Computed values

crystal & symmetry & observed & theory & remark & result \\
\hline
palladium (111)/orthorhombic perovskite-structured calcium zirconate (001) interface & - & - & r²SCAN+rVV10 & this method failed a lab check: a work of adhesion's change between two substrates & separation work 1.35 J/m^2; W$_{ad}$ (capped at 2γ_metal) 1.35 J/m^2; contact angle 107 ° \\
Ti$_{2}$Se & #194 & - & r²SCAN & - & bulk modulus 118 GPa \\
tristrontium silicate (101)/lithium iodide (100) & - & - & r²SCAN+rVV10 with HSE06 band edges & - & valence band step from the substrate to the film -0.00193 eV; conduction band step from the substrate to the film 0.646 eV \\
monolayer cadmium chloride stacked on monolayer molybdenum trioxide & - & - & r²SCAN+rVV10 & - & interlayer dipole step -0.0124 eV \\
rhodium (110)/Pd$_{5}$B$_{2}$ (100) interface & - & - & r²SCAN+rVV10 & - & ideal work of separation (W$_{sep}$) 4.15 J/m^2; shortest nearest-neighbor distance across the interface 2.04 Å; Φ(film) − Φ(substrate) -0.365 eV \\
indium arsenide/aluminum antimonide on InP$_{0.625}$Sb$_{0.375}$(001) & - & the interface of AlSb with InAs: conduction band offset 1.3 eV (AlSb's edge is the higher), valence band offset 0.18 eV (in size, film, strained InAs grown on AlSb, X-ray photoemission spectroscopy) & HSE06 with spin–orbit coupling & - & conduction band step from the first layer to the second layer 1.41 eV; valence band step from the second layer to the first layer -0.166 eV; calculated band gap of the first layer 0.238 eV; calculated band gap of the second layer 1.48 eV \\
Pm-3m MgPd(100) on I4/mcm BaTe2(112) & - & - & r²SCAN+rVV10 & - & shortest nearest-neighbor distance across the interface 2.66 Å; dipole potential step across the interface 1.15 eV \\
strontium selenide (100)/YNiBi (100), fit 2 & - & - & r²SCAN+rVV10 with HSE06 band edges & - & valence band step from the substrate to the film -2.88 eV; conduction band step from the substrate to the film -0.156 eV \\
calcium pyrovanadate (101)/polar orthorhombic zirconia (100) interface & - & - & r²SCAN+rVV10 & - & ideal work of separation (W$_{sep}$) 1.11 J/m^2; shortest nearest-neighbor distance across the interface 1.99 Å; dipole potential step across the interface -0.793 eV \\
disilicon dinitride oxide (010)/aluminum tantalate (010) interface & - & - & r²SCAN+rVV10 & - & ideal work of separation (W$_{sep}$) 2.90 J/m^2; shortest nearest-neighbor distance across the interface 1.72 Å; dipole potential step across the interface 1.67 eV \\
Fm-3m NaI(100) on P63mc MgTe(10-10) & - & - & r²SCAN+rVV10 with HSE06 band edges & - & valence band step from the substrate to the film -0.969 eV; conduction band step from the substrate to the film 0.387 eV \\
CoSn (0001)/InGaSb$_{2}$ (100) [zincblende (110)] interface & - & - & r²SCAN+rVV10 & this method failed a lab check: work of separation & ideal work of separation (W$_{sep}$) 2.20 J/m^2 \\
vanadium monoboride (001)/t-ZrO$_{2}$ (100) interface, fit 2 & - & - & r²SCAN+rVV10 & this method failed a lab check: work of separation & ideal work of separation (W$_{sep}$) 1.99 J/m^2 \\
SnSe2 on InSe & - & - & r²SCAN+rVV10 with HSE06 band edges & this method failed a lab check: barrier for holes & valence band step from the top layer to the bottom layer 0.0160 eV \\
sodium sulfide (111)/copper gallium diselenide (110) interface, fit 2 & - & - & r²SCAN+rVV10 & - & ideal work of separation (W$_{sep}$) 0.384 J/m^2; shortest nearest-neighbor distance across the interface 2.32 Å; dipole potential step across the interface -2.25 eV \\
silver indium selenide (110)/cubic cadmium sulfide (110) & - & - & r²SCAN+rVV10 with HSE06 band edges & - & valence band step from the substrate to the film 0.959 eV; conduction band step from the substrate to the film -0.268 eV \\
monolayer GaTe on Pd(100) & - & - & r²SCAN+rVV10 with HSE06 band edges & this method failed a lab check: a barrier's change between two contacts, against spectra & n-type Schottky barrier height 0.974 eV; p-type Schottky barrier height 1.15 eV \\
strontium telluride (100)/manganese telluride (10$\bar{1}$0) interface & - & - & r²SCAN+rVV10 & - & ideal work of separation (W$_{sep}$) 0.240 J/m^2; shortest nearest-neighbor distance across the interface 3.80 Å; dipole potential step across the interface -0.136 eV \\
disilicon dinitride oxide (110)/tin dioxide (100) & - & - & r²SCAN+rVV10 with HSE06 band edges & - & valence band step from the substrate to the film 0.956 eV; conduction band step from the substrate to the film 4.75 eV \\
zirconium ditelluride (0001)/cadmium diarsenide (100) interface & - & - & r²SCAN+rVV10 & - & shortest nearest-neighbor distance across the interface 2.92 Å; dipole potential step across the interface 0.274 eV \\
hafnium (0001)/hafnium disulfide (0001) interface & - & - & r²SCAN+rVV10 & - & shortest nearest-neighbor distance across the interface 2.45 Å; dipole potential step across the interface -0.514 eV \\
iron platinum (100)/copper (100) interface, fit 2 & - & - & r²SCAN+rVV10 & - & ideal work of separation (W$_{sep}$) 3.76 J/m^2; shortest nearest-neighbor distance across the interface 2.37 Å; Φ(film) − Φ(substrate) 0.366 eV \\
magnesium bromide (0001)/titanium dioxide (110) (P4$_{2}$/mnm) interface & - & - & r²SCAN+rVV10 & - & ideal work of separation (W$_{sep}$) 0.226 J/m^2; shortest nearest-neighbor distance across the interface 3.09 Å; dipole potential step across the interface -0.0242 eV \\
I41/amd CaCrO4(101) on Pnma LaYO3(100), fit 2 & - & - & r²SCAN+rVV10 with HSE06 band edges & - & valence band step from the substrate to the film -1.93 eV; conduction band step from the substrate to the film -4.73 eV \\
copper gallium sulfide (103)/sodium hydride (100) interface & - & - & r²SCAN+rVV10 & - & ideal work of separation (W$_{sep}$) 0.762 J/m^2; shortest nearest-neighbor distance across the interface 1.60 Å; dipole potential step across the interface 1.95 eV \\
titanium (0001)/monoclinic bismuth vanadate (110) interface & - & - & r²SCAN+rVV10 & - & shortest nearest-neighbor distance across the interface 1.86 Å; dipole potential step across the interface 0.991 eV \\
Fm-3m Ag(100) on Fm-3m Li2S(111) & - & - & r²SCAN+rVV10 with HSE06 band edges & this method failed a lab check: a barrier's change between two metals on one substrate & n-type Schottky barrier height 1.92 eV; p-type Schottky barrier height 2.40 eV \\
Fm-3m Ir(111) on Fm-3m BaS(100) & - & - & r²SCAN+rVV10 & this method failed a lab check: work of separation & ideal work of separation (W$_{sep}$) 1.22 J/m^2 \\
F-43m GaN(110) on I-43d Bi4Ge3O12(110) & - & - & r²SCAN+rVV10 & - & ideal work of separation (W$_{sep}$) 1.55 J/m^2; shortest nearest-neighbor distance across the interface 1.86 Å; dipole potential step across the interface 0.747 eV \\
palladium monotelluride (10$\bar{1}$0) on a cadmium telluride (110) substrate & - & - & r²SCAN+rVV10 with HSE06 band edges & this method failed a lab check: a barrier's change between two metals on one substrate & n-type Schottky barrier height 0.569 eV; p-type Schottky barrier height 0.722 eV \\
calcium (111) on a BaAgP (0001) substrate, fit 2 & - & - & r²SCAN+rVV10 with HSE06 band edges & this method failed a lab check: a barrier's change between two metals on one substrate & n-type Schottky barrier height 0.904 eV; p-type Schottky barrier height -0.169 eV \\
P63/mmc Zr(0001) on Fm-3m Ir2P(111), fit 2 & - & - & r²SCAN+rVV10 & - & ideal work of separation (W$_{sep}$) 4.71 J/m^2; shortest nearest-neighbor distance across the interface 2.51 Å; Φ(film) − Φ(substrate) -0.824 eV \\